Calculated properties

Crystal	Case	Theory	Remark	Equilibrium defect charge at EF − EV = 0, referenced to the 4H-SiC valence band [e]	Thermodynamically stable charge state with the Fermi level at the 4H-SiC CBM [e]
an O vacancy with added H near the interface of SiO2 on the polar faces of 4H-SiC	0.7 Å into the amorphous SiO2 from interface 2, the C face, (000-1), of 4H-SiC against SiO2	HSE06	one site in one model; shallow levels aren't counted	1	-1